Formula, Space group, System, Method, Remark, Result
Ag2BaO2, I41/amd, "neutral Ag-site vacancy (VAg), 30-atom cell, chemical potentials of the pure elements", PET-OMAD-S+D3(BJ) (machine-learned potential), -, defect formation energy 0.62 eV
ordered Ta0.25Nb0.75N, P-6m2, "B-on-N substitution (BN) (next to 6 Nb), 1 out of 16", vdW-DF-cx, doubtful: it includes the strain energy of another functional's geometry, substitution energy 3.56 eV
MgSb2Y2, P4/mbm, -, DFT-PBE, -, energy of formation -0.84 eV/atom
LaPt5, P6/mmm, -, DFT-r2SCAN, -, density of states within about 0.4 eV of the Fermi level 0.656 states/eV per atom